Computed values

MgB2SiO6 (space group R-3) was studied in DFT-r2SCAN, where its enthalpy of formation equals -2.82 eV per atom.
BeRb2O2 (space group Ibam) was studied in BEEF-vdW, where its enthalpy of formation equals -1.74 eV per atom.
Al5N2P3 (space group R3m) was studied in DFT-PBEsol, where its enthalpy of formation equals -0.61 eV per atom.
ZrSc3 (space group Pm-3m) was studied in DFT-HSE06, where its enthalpy of formation equals 0.07 eV per atom.
Within rev-vdW-DF2, TiSn2Se6 (space group C2/m) is found to have an enthalpy of formation of -0.53 eV per atom.
La4Se3SPo2 (space group Cm) was studied in DFT-r2SCAN, where its enthalpy of formation equals -2.13 eV per atom.
ZnBeTe2 (space group Cm) was studied in PET-OMAD-S (machine-learned potential), where its enthalpy of formation equals -0.37 eV per atom.
Within DFT-r2SCAN, ordered MgTe0.75Se0.25 (space group Pmm2) is found to have an enthalpy of formation of -1.15 eV per atom.
Within DFT-PBEsol, HfGd3O (space group P-4m2) is found to have an enthalpy of formation of -1.11 eV per atom.
ZnLiCsSe2 (space group I-4m2) was studied in DFT-PBEsol, where its enthalpy of formation equals -1.09 eV per atom.
Sc3MgN (space group Pm-3m) was studied in DFT-r2SCAN, where its enthalpy of formation equals -0.92 eV per atom.
AgCd3Ta6 (space group Amm2) was studied in PET-OMAD-S (machine-learned potential), where its enthalpy of formation equals 0.13 eV per atom.